Simulation summary

CH3CHCHC(CH3)O(a) → CH3CCHC(CH3)O(a) + H(a) on the Al-terminated (100) face of NiAl by harmonic transition-state theory on RPBE//rev-vdW-DF2 => 200 °C forward rate constant, log10(k/s⁻¹) 3.0, 300 °C forward rate constant, log10(k/s⁻¹) 4.9, 400 °C forward rate constant, log10(k/s⁻¹) 6.2, log10 of the reverse rate constant in s⁻¹ at 300 °C, per site at unit coverages 4.2, reactive sticking coefficient at 300 °C (log10) 0.0
Ir(100): cyclo[CCHCH(O)CHCH]* → cyclo[CCCHCH(O)CH]* + H* by harmonic transition-state theory on RPBE//rev-vdW-DF2 => 200 °C forward rate constant, log10(k/s⁻¹) 8.7, 300 °C forward rate constant, log10(k/s⁻¹) 9.5, 400 °C forward rate constant, log10(k/s⁻¹) 10.1, log10 of the reverse rate constant in s⁻¹ at 300 °C, per site at unit coverages 8.1
reaction Al(Me-amd)(CH3)2* → Al(Me-amd)(CH3)* + CH3* on Al-terminated θ-CuAl2(001), Me-amd: N,N'-dimethylacetamidinate by harmonic transition-state theory on r2SCAN+rVV10//rev-vdW-DF2 (remark: the same calculation in rev-vdW-DF2 missed its lab check on barriers; the barrier may be far too high, as the top wasn't joined to the reactant; no saddle, as the path falls straight to the products) => 200 °C forward rate constant, log10(k/s⁻¹) 7.4, 300 °C forward rate constant, log10(k/s⁻¹) 8.1, 400 °C forward rate constant, log10(k/s⁻¹) 8.6, log10 of the reverse rate constant in s⁻¹ at 300 °C, per site at unit coverages 8.2
H abstraction from CH3OH* forming CH3O* and H* on Ru(0001) functionalized with 2.5 acac per nm², 1.59 nm² cell, acac: acetylacetonate by harmonic transition-state theory on rev-vdW-DF2 (remark: this method missed its lab check on clean surfaces' barriers) => 200 °C forward rate constant, log10(k/s⁻¹) 9.4, 300 °C forward rate constant, log10(k/s⁻¹) 10.1, 400 °C forward rate constant, log10(k/s⁻¹) 10.7, log10 of the reverse rate constant in s⁻¹ at 300 °C, per site at unit coverages 5.0
Ti(CH3)Cl3(ads) → TiCl3(ads) + CH3(ads) on Si-terminated TiSi2(111) (C54 phase) precovered with 5.9×10¹⁴ I atoms/cm², 1.36 nm² cell by harmonic transition-state theory on RPBE//rev-vdW-DF2 (remark: an adsorbed state may be short-lived; the layer has a lower arrangement that the search missed; only an estimate, as no saddle converged; may be too fast, as any rise to the separated fragments isn't counted; the reactant is unbound in this method, so this means little) => 200 °C forward rate constant, log10(k/s⁻¹) 2.7, 300 °C forward rate constant, log10(k/s⁻¹) 4.2, 400 °C forward rate constant, log10(k/s⁻¹) 5.2
the reaction CH2C(O)CHCHCHCH* → CH2C(O)CHCHCHC* + H* on Pt(111) by harmonic transition-state theory on RPBE//rev-vdW-DF2 => 200 °C forward rate constant, log10(k/s⁻¹) 2.8, 300 °C forward rate constant, log10(k/s⁻¹) 4.7, 400 °C forward rate constant, log10(k/s⁻¹) 6.0, log10 of the reverse rate constant in s⁻¹ at 300 °C, per site at unit coverages 7.0
CH3CO(a) → CH3(a) + CO(a) on oxygen-precovered rhodium (111) at 11.9 O nm⁻², 1.01 nm² cell by harmonic transition-state theory on RPBE//rev-vdW-DF2 => 200 °C forward rate constant, log10(k/s⁻¹) -1.5, 300 °C forward rate constant, log10(k/s⁻¹) 1.0, 400 °C forward rate constant, log10(k/s⁻¹) 2.8, log10 of the reverse rate constant in s⁻¹ at 300 °C, per site at unit coverages -3.3
the reaction SiH2N(CH3)2* → SiHN(CH3)2* + H* on Si-terminated HfSi(210) (axes b < c < a) by harmonic transition-state theory on rev-vdW-DF2 (remark: this method missed its lab check on barriers) => 200 °C forward rate constant, log10(k/s⁻¹) 10.9, 300 °C forward rate constant, log10(k/s⁻¹) 11.3, 400 °C forward rate constant, log10(k/s⁻¹) 11.6, log10 of the reverse rate constant in s⁻¹ at 300 °C, per site at unit coverages 11.1
Al(CH2CHCH2)(CH3)2* → Al(CH3)2* + CH2CHCH2* on Al-terminated Ni2Al3(10-11) by harmonic transition-state theory on rev-vdW-DF2 (remark: this method missed its lab check on barriers) => 200 °C forward rate constant, log10(k/s⁻¹) 12.2, 300 °C forward rate constant, log10(k/s⁻¹) 12.4, 400 °C forward rate constant, log10(k/s⁻¹) 12.6, log10 of the reverse rate constant in s⁻¹ at 300 °C, per site at unit coverages 9.4, reactive sticking coefficient at 300 °C (log10) 0.0
SiHCl3* ⟶ SiHCl2* + Cl* on a 10.1 nm⁻² F-precovered, Si-terminated RhSi(011) surface (MnP type, b < a < c), 1.58 nm² cell by harmonic transition-state theory on RPBE//rev-vdW-DF2 (remark: the surface itself rearranges; the layer rearranges into a lower form than its reference; the layer has a lower arrangement that the search missed; counts from the reactant's rearranged layer; the top may be too high, as its layer is in a higher form than the reactant's; may include a further rebuilding of the surface; the reactant is unbound in this method, so this means little) => 200 °C forward rate constant, log10(k/s⁻¹) -16.5, 300 °C forward rate constant, log10(k/s⁻¹) -11.5, 400 °C forward rate constant, log10(k/s⁻¹) -8.1
dissociation of adsorbed SiH3N(CH3)2 into adsorbed SiH2N(CH3)2 and H on Ni/Si-terminated NiSi(111) with 6.9 preadsorbed Cl atoms per nm², 1.16 nm² cell by harmonic transition-state theory on r2SCAN+rVV10//rev-vdW-DF2 (remark: the same calculation in rev-vdW-DF2 missed its lab check on clean surfaces' barriers; the surface itself rearranges; the layer rearranges into a higher form than its reference, and a lower one may exist; may be too fast, as any rise to the separated fragments isn't counted) => 200 °C forward rate constant, log10(k/s⁻¹) 4.4, 300 °C forward rate constant, log10(k/s⁻¹) 5.6, 400 °C forward rate constant, log10(k/s⁻¹) 6.5, log10 of the unblocked reaction probability per gas-surface encounter at 300 °C (no blocking by the layer) -5.4
CH2CCH2* → CH2CCH* + H* on Al/Cu-terminated η2-CuAl(001) (axes b < c < a) by harmonic transition-state theory on r2SCAN+rVV10//rev-vdW-DF2 (remark: the same calculation in rev-vdW-DF2 missed its lab check on barriers) => 200 °C forward rate constant, log10(k/s⁻¹) -4.5, 300 °C forward rate constant, log10(k/s⁻¹) -1.4, 400 °C forward rate constant, log10(k/s⁻¹) 0.8, log10 of the reverse rate constant in s⁻¹ at 300 °C, per site at unit coverages 5.1, reactive sticking coefficient at 300 °C (log10) 0.0
the reaction HCOOH* → HCOO* + H* on Mo(321) precovered with 1.8 acac per nm², 1.67 nm² cell, acac: acetylacetonate by harmonic transition-state theory on r2SCAN+rVV10//rev-vdW-DF2 (remark: the same calculation in rev-vdW-DF2 missed its lab check on clean surfaces' barriers; the layer has a lower arrangement that the search missed) => 200 °C forward rate constant, log10(k/s⁻¹) 9.3, 300 °C forward rate constant, log10(k/s⁻¹) 9.9, 400 °C forward rate constant, log10(k/s⁻¹) 10.4, log10 of the reverse rate constant in s⁻¹ at 300 °C, per site at unit coverages -6.2
reaction SiH3N(CH3)2* → N(CH3)2* + SiH3* on Si-terminated IrSi(011) (axes b < a < c) precovered with 7.6 Si per nm², 1.57 nm² cell by harmonic transition-state theory on optB88-vdW//rev-vdW-DF2 (remark: the same calculation in rev-vdW-DF2 missed its lab check on clean surfaces' barriers; may be too fast, as any rise to the separated fragments isn't counted) => 200 °C forward rate constant, log10(k/s⁻¹) 8.7, 300 °C forward rate constant, log10(k/s⁻¹) 9.3, 400 °C forward rate constant, log10(k/s⁻¹) 9.8, reactive sticking coefficient at 300 °C (log10) -0.4
SiH3F* → SiH3* + F* elementary reaction on Si-terminated ZrSi2 ((021) facet, axes c < a < b) by harmonic transition-state theory on r2SCAN+rVV10//rev-vdW-DF2 (remark: the same calculation in rev-vdW-DF2 missed its lab check on barriers; DFT didn't follow the whole path) => 200 °C forward rate constant, log10(k/s⁻¹) 7.0, 300 °C forward rate constant, log10(k/s⁻¹) 7.8, 400 °C forward rate constant, log10(k/s⁻¹) 8.4, log10 of the reverse rate constant in s⁻¹ at 300 °C, per site at unit coverages -2.1, reactive sticking coefficient at 300 °C (log10) -3.8
reaction Hf(NH3)Cp2Cl* → Hf(NH2)Cp2Cl* + H* on Hf/N-terminated HfN(100) by harmonic transition-state theory on rev-vdW-DF2 (remark: this method missed its lab check on barriers) => 200 °C forward rate constant, log10(k/s⁻¹) 5.3, 300 °C forward rate constant, log10(k/s⁻¹) 6.6, 400 °C forward rate constant, log10(k/s⁻¹) 7.6, log10 of the reverse rate constant in s⁻¹ at 300 °C, per site at unit coverages -15.2